Calculated properties

1. Co2PtGa3 (#123): PBEsol E_form -0.39 eV atom⁻¹
2. Sc2Bi2Sb2Te9 (#8), under an applied pressure of 1 GPa: r2SCAN+D3(BJ) calculated bandgap energy 0.65 eV
3. Be2Cd3SSe4 (#119), under biaxial strain of -1.5% in the (001) plane: PBEsol cell volume per atom 22.2 Å3/atom
4. BaLaTi2S5 (#123): PBEsol C33 115.8 GPa, C44 26.96 GPa, Poisson's ratio from the Hill-averaged bulk and shear moduli 0.280, speed of sound (longitudinal, polycrystalline) 5.395 km s⁻¹, isotropic aggregate VS 2.983 km s⁻¹, Debye temperature (elastic) 357.9 K
5. LaSb (lanthanum monoantimonide) (#216): SCAN+rVV10 calculated bandgap energy 1.45 eV [experiment: LaSb (NaCl type, Fm-3m): band gap = 0 eV (a metal, no gap)]
6. ThCr2Si2-type NpCo2Si2: WC (remark: not the ground state) mean density of states in a window of roughly ±0.2 eV centred on EF 1.646 states/eV per atom, DOS spin polarization near EF 66.42 %, maximum site-projected spin moment 3.165 Bohr magnetons
7. HfSn2S4Se2 (#164): rev-vdW-DF2 E_form -0.84 eV atom⁻¹
8. Ni4AgSe8 (#216): PBEsol+DMFT max. long-lived d moment (PM state) 0.109 Bohr magnetons, max. instantaneous d moment 1.093 Bohr magnetons, quasiparticle mass enhancement factor m*/mb 1.140
9. CdSnO3 (cadmium metastannate) (#148), under an applied pressure of 10 GPa: PBEsol (remark: doubtful) direction-averaged hole mass mh (harmonic mean) 2.411 m₀
10. 15R-SiC (R3m), -1.6% uniaxial strain along [1-100]: LDA calculated bandgap energy 1.69 eV [experiment: unstrained SiC (15R, R3m): band gap = 2.9 eV (indirect)]
11. NbMnCoPt (#47): r²SCAN (remark: doubtful; without LO-TO splitting) top zone-centre optical mode 266 cm-1
12. MoV3S6Se2 (#12): PET-MAD-S 1.6 (machine-learned potential) GH 46.86 GPa, isotropic Young's modulus in the Voigt–Reuss–Hill (VRH) scheme 115.3 GPa, Poisson's ratio from the Hill-averaged bulk and shear moduli 0.231, speed of sound (longitudinal, polycrystalline) 5.382 km s⁻¹, isotropic aggregate VS 3.185 km s⁻¹, Debye temperature (elastic) 401.2 K
13. KCoBr3 (#194), FM state: r²SCAN unit-cell parameter a 7.327 angstrom, c-axis lattice parameter 6.215 angstrom, volumetric mass density 3.882 g/cm³, mean NN distance 2.803 angstrom
14. MnFe3N4 (P-43m): HSE06 (remark: doubtful: it includes the strain energy of another functional's geometry) E_form 0.39 eV atom⁻¹
15. Ni7Ge (#25): MACE-MPA-0 (machine-learned potential) bulk elastic modulus 187 GPa
16. Sc4RuNi2Zn (#166): r²SCAN volumetric mass density 5.835 g/cm³, mean NN distance 2.719 angstrom, unit-cell parameter a 4.525 angstrom, c-axis lattice parameter 22.32 angstrom, mean distance between the ruthenium site and the 8 closest atoms 2.742 angstrom